First-principles data

When hexagonal intermetallic Zr4Al3 [P6/mmm] is calculated with r²SCAN, the relative increase in electrical resistivity with temperature at 300 K is 0.37 % per K, the volume resistivity at 77 K is 3.0 uOhm cm, the current-weighted carrier mean free path ℓ (300 K) is 8.3 nm, the Drude relaxation time at 300 K is 14 fs, the κe (Wiedemann–Franz, 300 K) is 32 W m-1 K-1 and the Drude plasma frequency is 3.9 eV. We ran r²SCAN on tetragonal YPd2Si2 (yttrium palladium silicide) [I4/mmm] and found that its relative increase in electrical resistivity with temperature at 300 K is 0.37 % per K, its volume resistivity at 77 K is 2.3 uOhm cm, its resistivity of a 8 nm nanowire along the most favorable of the three axes at 300 K is 16 uOhm cm, its current-weighted carrier mean free path ℓ (300 K) is 8.6 nm, its Drude relaxation time at 300 K is 11 fs and its κe (Wiedemann–Franz, 300 K) is 52 W m-1 K-1. When orthorhombic intermetallic ErNiGa4 [Cmcm] is calculated with r²SCAN, the relative increase in electrical resistivity with temperature at 300 K is 0.35 % per K, the volume resistivity at 77 K is 4.0 uOhm cm, the resistivity of a 8 nm nanowire along the most favorable of the three axes at 300 K is 29 uOhm cm, the current-weighted carrier mean free path ℓ (300 K) is 7.9 nm, the Drude relaxation time at 300 K is 9.5 fs and the κe (Wiedemann–Franz, 300 K) is 34 W m-1 K-1. We ran r²SCAN on orthorhombic NdCoSi2 (neodymium cobalt silicide) [Cmcm] and found that its relative increase in electrical resistivity with temperature at 300 K is 0.37 % per K, its volume resistivity at 77 K is 5.5 uOhm cm, its resistivity of a 8 nm nanowire along the most favorable of the three axes at 300 K is 29 uOhm cm, its current-weighted carrier mean free path ℓ (300 K) is 4.2 nm, its Drude relaxation time at 300 K is 7.3 fs and its κe (Wiedemann–Franz, 300 K) is 21 W m-1 K-1. When tetragonal SeSiZr [P4/nmm] is calculated with r²SCAN, the relative increase in electrical resistivity with temperature at 300 K is 0.40 % per K, the volume resistivity at 77 K is 2.1 uOhm cm, the resistivity of a 8 nm nanowire along the most favorable of the three axes at 300 K is 96 uOhm cm, the current-weighted carrier mean free path ℓ (300 K) is 39 nm, the Drude relaxation time at 300 K is 55 fs and the κe (Wiedemann–Franz, 300 K) is 34 W m-1 K-1. We ran r²SCAN on hexagonal Pd2Ge [P-62m] and found that its relative increase in electrical resistivity with temperature at 300 K is 0.35 % per K, its volume resistivity at 77 K is 3.5 uOhm cm, its resistivity of a 8 nm nanowire along the most favorable of the three axes at 300 K is 30 uOhm cm, its current-weighted carrier mean free path ℓ (300 K) is 11 nm, its Drude relaxation time at 300 K is 12 fs and its κe (Wiedemann–Franz, 300 K) is 44 W m-1 K-1. When YPt2Sn [P63/mmc] is calculated with r²SCAN, the relative increase in electrical resistivity with temperature at 300 K is 0.35 % per K, the volume resistivity at 77 K is 3.3 uOhm cm, the resistivity of a 8 nm nanowire along the most favorable of the three axes at 300 K is 25 uOhm cm, the current-weighted carrier mean free path ℓ (300 K) is 9.2 nm, the Drude relaxation time at 300 K is 12 fs and the κe (Wiedemann–Franz, 300 K) is 43 W m-1 K-1. We ran PBEsol on orthorhombic YRhB4 (yttrium rhodium boride) [Pbam] and found that its relative increase in electrical resistivity with temperature at 300 K is 0.50 % per K, its volume resistivity at 77 K is 2.3 uOhm cm, its resistivity of a 8 nm nanowire along the most favorable of the three axes at 300 K is 50 uOhm cm, its current-weighted carrier mean free path ℓ (300 K) is 6.7 nm, its Drude relaxation time at 300 K is 14 fs and its κe (Wiedemann–Franz, 300 K) is 19 W m-1 K-1. We ran r²SCAN on tetragonal Nb3S2 (niobium sulfide) [I4/mmm] and found that its relative increase in electrical resistivity with temperature at 300 K is 0.37 % per K, its volume resistivity at 77 K is 4.3 uOhm cm, its resistivity of a 8 nm nanowire along the most favorable of the three axes at 300 K is 35 uOhm cm, its current-weighted carrier mean free path ℓ (300 K) is 5.5 nm, its Drude relaxation time at 300 K is 8.7 fs and its κe (Wiedemann–Franz, 300 K) is 23 W m-1 K-1. We ran r²SCAN on tetragonal intermetallic YPt5Al2 [I4/mmm] and found that its relative increase in electrical resistivity with temperature at 300 K is 0.36 % per K, its volume resistivity at 77 K is 1.9 uOhm cm, its resistivity of a 8 nm nanowire along the most favorable of the three axes at 300 K is 37 uOhm cm, its current-weighted carrier mean free path ℓ (300 K) is 27 nm, its Drude relaxation time at 300 K is 28 fs and its κe (Wiedemann–Franz, 300 K) is 71 W m-1 K-1. We ran r²SCAN on orthorhombic Mo2CoB2 (molybdenum cobalt boride) [Immm] and found that its relative increase in electrical resistivity with temperature at 300 K is 0.43 % per K, its volume resistivity at 77 K is 1.6 uOhm cm, its resistivity of a 8 nm nanowire along the most favorable of the three axes at 300 K is 25 uOhm cm, its current-weighted carrier mean free path ℓ (300 K) is 5.5 nm, its Drude relaxation time at 300 K is 13 fs and its κe (Wiedemann–Franz, 300 K) is 36 W m-1 K-1. We ran r²SCAN on cubic Ti3Zn3O (titanium zinc oxide) [Fd-3m] and found that its relative increase in electrical resistivity with temperature at 300 K is 0.39 % per K, its volume resistivity at 77 K is 14 uOhm cm, its resistivity of a 8 nm nanowire along the most favorable of the three axes at 300 K is 150 uOhm cm, its current-weighted carrier mean free path ℓ (300 K) is 1.9 nm, its Drude relaxation time at 300 K is 8.9 fs and its κe (Wiedemann–Franz, 300 K) is 6.1 W m-1 K-1.